DFT results

rhombohedral VWMnFe3Al2(01-15) surface (R3m, rhombohedral), spin polarisation off
functional: r2SCAN
surface energy σ: 3.58 J/m^2

monoclinic CoInTe2(111) surface (C2, monoclinic)
functional: r²SCAN+rVV10
surface energy σ: 0.50 J/m^2

cubic Cu24Al7Sn(110) surface (Fm-3m, cubic)
functional: PBEsol
surface energy σ: 1.54 J/m^2

hexagonal Pt5Al(10-10) surface (P-62m, hexagonal)
functional: r2SCAN
surface energy σ: 1.69 J/m^2

cubic AgSbO3(110) surface (Fd-3m, cubic)
functional: r2SCAN
surface energy σ: 1.40 J/m^2

monoclinic GaAlGeO5(011) surface (P21/c, monoclinic)
functional: r2SCAN
surface energy σ: 1.40 J/m^2

monoclinic La2Mn3O9(111) surface (C2/m, monoclinic)
functional: r2SCAN
surface energy σ: 1.28 J/m^2

hexagonal AlWO3(OH)3(10-10) surface (P63, hexagonal)
functional: r²SCAN+rVV10
surface energy σ: 0.79 J/m^2